First-principles data

According to rev-vdW-DF2, the band of the symmetric C-H stretch of CH3 bonded to C (mixed with the antisymmetric C-H stretch of CH3 bonded to N; one mode per cell) at the reacting site after the step O-H* + (O)2Hf(NEtMe)2* → (O)3Hf(NEtMe)* + HNEtMe (earlier: Hf(NEtMe)4 binds at O-H and loses NEtMe as HNEtMe, then the grafted group loses NEtMe as HNEtMe to another O-H) on amorphous SiO2 with a surface OH density of 4.1 nm⁻² (simulation cell of 1.5 nm²) (remark: one small patch, and a learned potential made the glass; the product may have lower forms) has a ⟨d⟩ of the stretching bonds of 1.101 Å.